Calculated properties

SrMgN2 [P63/mmc] by r2SCAN => density 4.24 g/cm³, energy above competing phases 343 meV/atom, cohesive energy 3.72 eV/atom
BaLu2MgO5 [Immm] by r2SCAN => density 8.26 g/cm³, energy above competing phases 34 meV/atom, cohesive energy 6.37 eV/atom
CuAlB4 [P6/mmm] by r2SCAN => density 4.40 g/cm³, energy above competing phases 175 meV/atom, cohesive energy 5.29 eV/atom, states at Fermi level 0.14 per eV per atom
L12 Ni3Sn [Pm-3m] by PBE => density 9.40 g/cm³, energy above competing phases -18 meV/atom, cohesive energy 4.54 eV/atom, states at Fermi level 0.53 per eV per atom
CaPt(CN)2 [C2/m] by r2SCAN => density 4.64 g/cm³, cohesive energy 5.88 eV/atom
MoNiP8 [P-31c] by PBE => density 4.50 g/cm³, energy above competing phases 2 meV/atom, cohesive energy 4.20 eV/atom, states at Fermi level 0.19 per eV per atom
CsTmCdTe3 [Cmcm] by PBE => density 5.71 g/cm³, energy above competing phases -12 meV/atom; vs experiment: density = 6.036 g/cm³ (orthorhombic, X-ray density)
NbSn4 [P4/mmm] by r2SCAN => density 7.31 g/cm³, energy above competing phases 68 meV/atom, cohesive energy 3.90 eV/atom, states at Fermi level 0.40 per eV per atom
Na2RuO3 [C2/m] by r2SCAN+rVV10 => density 4.92 g/cm³, energy above competing phases -15 meV/atom, cohesive energy 4.48 eV/atom
FeBrCl [I-4] by r2SCAN+U => density 3.85 g/cm³, energy above competing phases 5 meV/atom
YMgAl [F-43m] by r2SCAN => density 2.87 g/cm³, energy above competing phases 229 meV/atom, cohesive energy 3.28 eV/atom, states at Fermi level 0.00 per eV per atom
Ta5WTe4 [C2/m], spin-paired calculation by r2SCAN+rVV10 => density 11.84 g/cm³, cohesive energy 6.27 eV/atom, states at Fermi level 0.493 per eV per atom
VPtP [Pnma] by PBE => density 11.01 g/cm³, energy above competing phases 165 meV/atom, cohesive energy 5.35 eV/atom, states at Fermi level 0.57 per eV per atom
Pb2LaF7 [R-3m] by r2SCAN+rVV10 => density 7.26 g/cm³, energy above competing phases 37 meV/atom, cohesive energy 5.01 eV/atom
ScPtGe [F-43m] by r2SCAN => density 8.94 g/cm³, cohesive energy 5.57 eV/atom, states at Fermi level 0.846 per eV per atom
HoTiSi [P4/nmm], spin-paired calculation by r2SCAN => density 6.59 g/cm³, states at Fermi level 0.94 per eV per atom
Na2Mg7C18Cl16 [P-3m1] by r2SCAN+rVV10 => density 2.25 g/cm³, cohesive energy 5.32 eV/atom
Fe6CN [P312] by r2SCAN => density 7.37 g/cm³, energy above competing phases 117 meV/atom, cohesive energy 4.99 eV/atom, states at Fermi level 0.41 per eV per atom
La2AgAu2Al5 [Ibam] by r2SCAN => density 7.26 g/cm³, energy above competing phases -9 meV/atom, cohesive energy 4.24 eV/atom, states at Fermi level 0.43 per eV per atom
β-AgGaO2 by r2SCAN => density 6.39 g/cm³, energy above competing phases 89 meV/atom, cohesive energy 4.18 eV/atom
Ra2OSe [P4/nmm] by r2SCAN => density 7.00 g/cm³, energy above competing phases 27 meV/atom, cohesive energy 4.43 eV/atom
TmRh6As4 [P-6m2] by r2SCAN => density 10.62 g/cm³, energy above competing phases 8 meV/atom, states at Fermi level 0.48 per eV per atom
Ta3MoSiP3 [Pmm2] by r2SCAN+rVV10 => density 10.20 g/cm³, energy above competing phases 68 meV/atom, cohesive energy 6.64 eV/atom, states at Fermi level 0.12 per eV per atom
NiTa4Te4 [P4/m] by r2SCAN+rVV10 => density 8.25 g/cm³, energy above competing phases 18 meV/atom, cohesive energy 5.73 eV/atom, states at Fermi level 0.68 per eV per atom